Relaxed structures from a DFT study of the C vacancy at the Lomer edge dislocation in C (Fd-3m)

They can include metastable forms and reference structures, such as a clean host or a free molecule. Learned potentials proposed many of the starting structures, and made any amorphous part.

The defect in the dipole's cell (C559, charge -2, net moment 2 μB), relaxed in r2SCAN:
559
Lattice="12.608 -12.6352 -1.2587 12.6073 12.6352 1.2585 0 0 10.0687" pbc="T T T"
C 12.615 -11.268 0
C 13.985 -10.377 0
C 11.479 -10.327 0.004
C 12.911 -7.663 0
C 15.448 -7.685 -0.001
C 7.975 -7.572 -0.001
C 10.436 -7.632 -0.001
C 11.686 -6.758 0
C 14.191 -6.767 -0.001
C 16.752 -6.779 -0.001
C 6.722 -6.738 0
C 9.222 -6.743 0
C 5.482 -4.233 0
C 7.962 -4.232 0
C 10.396 -4.133 0
C 12.863 -4.068 0
C 15.413 -4.027 -0.002
C 18.032 -3.969 0
C 20.628 -3.97 0.001
C 6.722 -3.434 0
C 4.311 -3.305 0
C 9.132 -3.305 0
C 11.553 -3.189 0
C 14.056 -3.143 -0.001
C 16.643 -3.077 -0.007
C 22.016 -3.077 -0.007
C 5.923 -0.848 -0.001
C 7.52 -0.848 0
C 0.991 -0.468 0
C 3.5 -0.544 0
C 9.944 -0.544 -0.001
C 12.452 -0.468 -0.001
C 14.981 -0.414 0
C 23.678 -0.414 0
C 17.584 -0.325 -0.027
C 21.075 -0.325 -0.026
C 19.33 -3.109 0.084
C 19.33 -2.099 1.22
C 17.763 -1.192 1.238
C 20.895 -1.192 1.239
C 12.471 -12.157 1.258
C 14.069 -9.482 1.258
C 11.566 -9.438 1.259
C 12.87 -8.559 1.259
C 15.414 -8.599 1.258
C 10.4 -8.503 1.258
C 6.722 -5.903 1.258
C 9.222 -5.896 1.258
C 11.686 -5.875 1.258
C 14.19 -5.859 1.258
C 16.75 -5.855 1.261
C 19.33 -5.849 1.259
C 5.469 -5.069 1.258
C 7.974 -5.069 1.258
C 10.434 -5.003 1.258
C 12.906 -4.966 1.258
C 15.443 -4.943 1.257
C 18.024 -4.913 1.261
C 6.722 -2.625 1.258
C 4.377 -2.438 1.258
C 9.066 -2.438 1.258
C 11.464 -2.296 1.258
C 13.973 -2.249 1.258
C 16.578 -2.182 1.252
C 22.081 -2.182 1.252
C 5.637 -1.675 1.258
C 7.807 -1.675 1.258
C 3.317 -1.433 1.258
C 10.126 -1.433 1.258
C 12.598 -1.357 1.258
C 15.131 -1.303 1.256
C 23.528 -1.303 1.256
C 5.17 1.191 1.258
C 8.274 1.19 1.258
C 2.538 1.313 1.258
C 10.905 1.313 1.258
C 13.436 1.367 1.259
C 15.901 1.446 1.259
C 22.757 1.446 1.259
C 18.24 1.663 1.25
C 20.418 1.663 1.25
C 6.721 2.076 1.258
C 3.978 2.187 1.258
C 9.465 2.187 1.258
C 12.066 2.258 1.259
C 14.572 2.308 1.263
C 16.979 2.435 1.257
C 21.679 2.435 1.257
C 19.329 2.614 1.254
C 5.427 4.907 1.258
C 8.016 4.907 1.258
C 10.603 4.95 1.258
C 13.14 4.972 1.258
C 15.615 5.003 1.258
C 18.076 5.063 1.258
C 6.722 5.848 1.258
C 9.299 5.856 1.258
C 11.86 5.868 1.258
C 14.365 5.877 1.258
C 16.829 5.892 1.258
C 15.655 8.503 1.258
C 10.639 8.608 1.257
C 13.188 8.567 1.258
C 14.498 9.446 1.258
C 11.995 9.492 1.257
C 12.611 -11.271 2.516
C 13.983 -10.378 2.516
C 11.474 -10.332 2.517
C 12.911 -7.663 2.517
C 15.446 -7.687 2.518
C 7.974 -7.573 2.517
C 10.436 -7.633 2.517
C 11.686 -6.758 2.516
C 14.19 -6.768 2.517
C 16.749 -6.782 2.518
C 6.722 -6.739 2.517
C 9.222 -6.744 2.517
C 5.481 -4.232 2.517
C 7.962 -4.232 2.517
C 10.397 -4.133 2.517
C 12.864 -4.069 2.516
C 15.411 -4.03 2.516
C 18.015 -3.971 2.515
C 20.644 -3.971 2.515
C 6.722 -3.434 2.517
C 4.31 -3.305 2.517
C 9.133 -3.305 2.517
C 11.555 -3.19 2.516
C 14.061 -3.145 2.516
C 16.645 -3.085 2.514
C 22.014 -3.085 2.514
C 19.33 -2.994 2.516
C 5.922 -0.848 2.517
C 7.521 -0.848 2.517
C 0.985 -0.47 2.517
C 3.497 -0.545 2.517
C 9.947 -0.545 2.517
C 12.459 -0.47 2.517
C 14.993 -0.422 2.516
C 23.666 -0.422 2.516
C 17.604 -0.318 2.508
C 21.055 -0.318 2.508
C 5.001 0.313 2.517
C 8.442 0.313 2.517
C 2.395 0.427 2.517
C 11.048 0.428 2.517
C 13.581 0.478 2.517
C 16.092 0.552 2.515
C 22.566 0.552 2.515
C 18.527 0.841 2.512
C 20.131 0.841 2.512
C 6.721 3.001 2.517
C 4.043 3.091 2.517
C 9.4 3.091 2.517
C 11.982 3.153 2.517
C 14.485 3.197 2.518
C 16.916 3.301 2.516
C 21.743 3.301 2.516
C 19.329 3.425 2.514
C 5.409 3.973 2.517
C 8.034 3.973 2.517
C 10.637 4.036 2.517
C 13.181 4.076 2.518
C 15.651 4.132 2.517
C 18.089 4.226 2.516
C 20.57 4.226 2.516
C 16.829 6.739 2.517
C 9.301 6.78 2.52
C 11.861 6.776 2.517
C 14.365 6.76 2.517
C 15.617 7.632 2.517
C 8.027 7.722 2.519
C 10.608 7.693 2.516
C 13.145 7.67 2.517
C 14.587 10.339 2.517
C 12.078 10.386 2.516
C 13.452 11.278 2.517
C 12.47 -12.157 3.775
C 14.068 -9.483 3.775
C 11.566 -9.439 3.774
C 12.87 -8.56 3.774
C 15.412 -8.6 3.775
C 10.4 -8.503 3.775
C 6.722 -5.903 3.775
C 9.222 -5.896 3.775
C 11.686 -5.875 3.775
C 14.19 -5.86 3.775
C 16.751 -5.852 3.775
C 19.329 -5.845 3.775
C 5.469 -5.069 3.775
C 7.974 -5.069 3.775
C 10.434 -5.003 3.775
C 12.906 -4.966 3.775
C 15.444 -4.943 3.775
C 18.032 -4.902 3.775
C 6.722 -2.625 3.775
C 4.377 -2.438 3.775
C 9.067 -2.438 3.775
C 11.465 -2.297 3.775
C 13.976 -2.251 3.775
C 16.58 -2.184 3.775
C 22.079 -2.184 3.775
C 19.33 -2.076 3.775
C 5.636 -1.675 3.775
C 7.807 -1.675 3.775
C 3.316 -1.433 3.775
C 10.128 -1.433 3.775
C 12.601 -1.358 3.775
C 15.135 -1.305 3.775
C 23.523 -1.305 3.775
C 17.771 -1.189 3.775
C 20.888 -1.189 3.775
C 5.169 1.19 3.775
C 8.274 1.19 3.775
C 2.536 1.312 3.775
C 10.907 1.312 3.775
C 13.441 1.364 3.775
C 15.915 1.436 3.775
C 22.744 1.436 3.775
C 18.242 1.667 3.775
C 20.416 1.667 3.775
C 6.721 2.076 3.775
C 3.977 2.186 3.775
C 9.466 2.186 3.775
C 12.068 2.257 3.775
C 14.577 2.303 3.775
C 16.982 2.435 3.775
C 21.677 2.435 3.775
C 19.329 2.617 3.775
C 5.426 4.906 3.776
C 8.016 4.906 3.776
C 10.605 4.948 3.776
C 13.14 4.972 3.775
C 15.615 5.003 3.775
C 18.077 5.062 3.775
C 6.721 5.848 3.776
C 9.302 5.853 3.776
C 11.861 5.867 3.775
C 14.365 5.877 3.775
C 16.829 5.892 3.775
C 15.654 8.503 3.775
C 10.64 8.605 3.774
C 13.187 8.567 3.775
C 14.495 9.445 3.775
C 11.99 9.49 3.775
C 12.615 -11.268 5.033
C 13.985 -10.378 5.033
C 11.479 -10.327 5.029
C 12.911 -7.664 5.033
C 15.446 -7.687 5.032
C 7.975 -7.572 5.034
C 10.436 -7.633 5.034
C 11.686 -6.758 5.033
C 14.19 -6.768 5.033
C 16.749 -6.782 5.032
C 6.722 -6.738 5.034
C 9.222 -6.743 5.034
C 5.481 -4.233 5.034
C 7.962 -4.232 5.034
C 10.397 -4.133 5.034
C 12.864 -4.069 5.034
C 15.411 -4.03 5.034
C 18.015 -3.971 5.035
C 20.644 -3.971 5.035
C 6.722 -3.434 5.034
C 4.31 -3.305 5.034
C 9.133 -3.305 5.034
C 11.555 -3.19 5.034
C 14.061 -3.146 5.034
C 16.645 -3.085 5.036
C 22.013 -3.085 5.036
C 19.329 -2.994 5.034
C 5.922 -0.848 5.034
C 7.521 -0.848 5.034
C 0.985 -0.47 5.034
C 3.497 -0.545 5.034
C 9.947 -0.545 5.034
C 12.459 -0.471 5.034
C 14.993 -0.422 5.035
C 23.666 -0.422 5.034
C 17.604 -0.318 5.042
C 21.055 -0.318 5.042
C 5.001 0.312 5.034
C 8.442 0.312 5.034
C 2.395 0.427 5.034
C 11.048 0.427 5.034
C 13.581 0.478 5.034
C 16.092 0.552 5.035
C 22.566 0.552 5.035
C 18.527 0.841 5.038
C 20.131 0.841 5.038
C 6.721 3 5.034
C 4.043 3.091 5.034
C 9.4 3.091 5.034
C 11.983 3.152 5.033
C 14.485 3.197 5.032
C 16.916 3.301 5.034
C 21.743 3.301 5.034
C 19.329 3.425 5.036
C 5.409 3.973 5.034
C 8.034 3.973 5.034
C 10.639 4.035 5.033
C 13.181 4.076 5.032
C 15.651 4.132 5.033
C 18.089 4.226 5.034
C 20.57 4.226 5.034
C 16.829 6.739 5.034
C 9.3 6.783 5.034
C 11.861 6.775 5.034
C 14.365 6.76 5.034
C 15.617 7.632 5.034
C 8.019 7.733 5.034
C 10.607 7.692 5.034
C 13.144 7.67 5.034
C 14.585 10.339 5.034
C 12.075 10.384 5.034
C 13.45 11.277 5.034
C 12.479 -12.155 6.292
C 14.07 -9.482 6.292
C 11.566 -9.438 6.292
C 12.87 -8.559 6.292
C 15.414 -8.599 6.292
C 10.401 -8.502 6.292
C 6.722 -5.903 6.292
C 9.222 -5.896 6.292
C 11.686 -5.875 6.292
C 14.19 -5.86 6.292
C 16.75 -5.855 6.289
C 19.329 -5.849 6.291
C 5.469 -5.069 6.292
C 7.974 -5.069 6.292
C 10.434 -5.003 6.292
C 12.906 -4.966 6.292
C 15.443 -4.943 6.293
C 18.024 -4.913 6.289
C 6.722 -2.625 6.292
C 4.377 -2.438 6.292
C 9.066 -2.438 6.292
C 11.464 -2.296 6.292
C 13.973 -2.25 6.293
C 16.578 -2.182 6.298
C 22.081 -2.182 6.298
C 19.33 -2.099 6.33
C 5.637 -1.676 6.292
C 7.807 -1.675 6.292
C 3.317 -1.433 6.292
C 10.126 -1.433 6.292
C 12.598 -1.357 6.292
C 15.13 -1.303 6.294
C 23.528 -1.303 6.294
C 17.763 -1.192 6.311
C 20.895 -1.192 6.312
C 5.169 1.19 6.292
C 8.274 1.19 6.292
C 2.538 1.313 6.292
C 10.905 1.313 6.292
C 13.436 1.367 6.292
C 15.901 1.446 6.291
C 22.757 1.446 6.291
C 18.24 1.663 6.3
C 20.418 1.663 6.3
C 6.721 2.076 6.292
C 3.977 2.186 6.292
C 9.466 2.186 6.292
C 12.067 2.258 6.292
C 14.572 2.308 6.288
C 16.979 2.435 6.293
C 21.679 2.435 6.293
C 19.329 2.614 6.296
C 5.426 4.906 6.291
C 8.016 4.906 6.291
C 10.605 4.948 6.291
C 13.14 4.972 6.292
C 15.615 5.003 6.292
C 18.076 5.063 6.292
C 6.721 5.848 6.292
C 9.302 5.853 6.291
C 11.861 5.867 6.292
C 14.365 5.877 6.292
C 16.829 5.892 6.292
C 15.654 8.503 6.292
C 10.64 8.605 6.293
C 13.187 8.567 6.292
C 14.495 9.445 6.292
C 11.99 9.49 6.293
C 18.031 -3.97 7.549
C 20.628 -3.969 7.55
C 19.329 -3.109 7.466
C 13.573 0.48 7.55
C 16.068 0.574 7.538
C 22.591 0.574 7.538
C 9.301 6.78 7.547
C 8.027 7.722 7.548
C 12.616 -11.268 7.551
C 13.986 -10.377 7.551
C 11.479 -10.327 7.551
C 12.911 -7.663 7.551
C 15.448 -7.685 7.551
C 7.975 -7.572 7.551
C 10.436 -7.632 7.551
C 11.686 -6.758 7.551
C 14.191 -6.767 7.551
C 16.752 -6.78 7.551
C 6.722 -6.738 7.551
C 9.222 -6.743 7.551
C 5.482 -4.233 7.551
C 7.962 -4.232 7.551
C 10.396 -4.133 7.551
C 12.863 -4.068 7.55
C 15.412 -4.027 7.552
C 6.722 -3.434 7.551
C 4.311 -3.305 7.551
C 9.132 -3.305 7.551
C 11.553 -3.189 7.551
C 14.056 -3.143 7.552
C 16.643 -3.077 7.557
C 22.016 -3.077 7.557
C 5.923 -0.848 7.551
C 7.52 -0.848 7.551
C 0.991 -0.468 7.551
C 3.499 -0.544 7.551
C 9.944 -0.544 7.551
C 12.452 -0.468 7.551
C 14.981 -0.414 7.55
C 23.678 -0.414 7.55
C 17.584 -0.325 7.576
C 21.074 -0.325 7.577
C 5.002 0.313 7.551
C 8.441 0.313 7.551
C 2.399 0.428 7.551
C 11.045 0.428 7.551
C 18.522 0.83 7.559
C 20.136 0.83 7.56
C 6.721 3.001 7.551
C 4.044 3.091 7.551
C 9.399 3.091 7.551
C 11.982 3.153 7.551
C 14.485 3.197 7.55
C 16.915 3.302 7.551
C 21.744 3.302 7.551
C 19.329 3.426 7.552
C 5.409 3.973 7.551
C 8.034 3.973 7.551
C 10.637 4.036 7.551
C 13.181 4.076 7.55
C 15.65 4.133 7.551
C 18.088 4.227 7.551
C 20.57 4.227 7.551
C 16.829 6.739 7.551
C 11.861 6.775 7.551
C 14.365 6.76 7.551
C 15.617 7.632 7.551
C 10.608 7.692 7.552
C 13.145 7.669 7.551
C 14.587 10.339 7.551
C 12.078 10.386 7.551
C 13.452 11.278 7.551
C 12.479 -12.155 8.81
C 14.07 -9.482 8.81
C 11.567 -9.438 8.81
C 12.87 -8.559 8.81
C 15.414 -8.598 8.81
C 10.401 -8.502 8.81
C 6.722 -5.903 8.809
C 9.222 -5.896 8.809
C 11.686 -5.875 8.809
C 14.191 -5.859 8.809
C 16.756 -5.848 8.809
C 19.33 -5.846 8.809
C 5.469 -5.069 8.81
C 7.974 -5.068 8.81
C 10.434 -5.003 8.809
C 12.906 -4.965 8.809
C 15.446 -4.94 8.809
C 18.037 -4.904 8.809
C 6.722 -2.626 8.809
C 4.379 -2.439 8.81
C 9.064 -2.439 8.809
C 11.457 -2.295 8.809
C 13.952 -2.244 8.809
C 16.544 -2.155 8.809
C 22.115 -2.155 8.81
C 5.637 -1.676 8.81
C 7.806 -1.676 8.809
C 3.32 -1.433 8.81
C 10.123 -1.433 8.809
C 12.588 -1.357 8.809
C 15.098 -1.305 8.809
C 23.561 -1.305 8.809
C 17.593 -1.122 8.809
C 21.065 -1.122 8.81
C 5.17 1.191 8.809
C 8.273 1.191 8.809
C 2.539 1.313 8.81
C 10.904 1.313 8.809
C 13.436 1.367 8.809
C 15.903 1.445 8.809
C 22.756 1.445 8.809
C 18.241 1.666 8.809
C 20.418 1.666 8.809
C 6.721 2.076 8.809
C 3.978 2.187 8.81
C 9.465 2.187 8.81
C 12.065 2.259 8.81
C 14.572 2.308 8.809
C 16.979 2.436 8.809
C 21.679 2.436 8.809
C 19.329 2.616 8.809
C 5.427 4.907 8.809
C 8.016 4.907 8.809
C 10.603 4.95 8.81
C 13.14 4.972 8.81
C 15.615 5.003 8.809
C 18.076 5.063 8.809
C 6.721 5.848 8.809
C 9.299 5.856 8.809
C 11.86 5.868 8.81
C 14.365 5.877 8.81
C 16.829 5.892 8.809
C 15.655 8.503 8.809
C 10.639 8.608 8.81
C 13.188 8.567 8.809
C 14.498 9.446 8.809
C 11.995 9.492 8.81
C 5.002 0.313 10.068
C 8.441 0.313 10.068
C 2.399 0.428 10.068
C 11.045 0.428 10.068
C 13.573 0.48 10.069
C 16.068 0.574 10.08
C 22.591 0.574 10.08
C 18.523 0.83 10.059
C 20.136 0.83 10.059
C 6.721 3.001 10.068
C 4.044 3.092 10.068
C 9.399 3.092 10.068
C 11.981 3.153 10.068
C 14.485 3.197 10.069
C 16.915 3.302 10.067
C 21.744 3.302 10.067
C 19.329 3.426 10.067
C 5.409 3.974 10.068
C 8.034 3.974 10.068
C 10.637 4.037 10.068
C 13.181 4.076 10.069
C 15.65 4.133 10.068
C 18.088 4.227 10.068
C 20.57 4.227 10.068
C 16.829 6.74 10.068
C 9.295 6.787 10.068
C 11.86 6.776 10.068
C 14.365 6.761 10.068
C 15.617 7.632 10.068
C 8.014 7.731 10.068
C 10.605 7.695 10.068
C 13.145 7.67 10.068
C 14.594 10.34 10.068
C 12.099 10.391 10.068
C 13.463 11.278 10.068
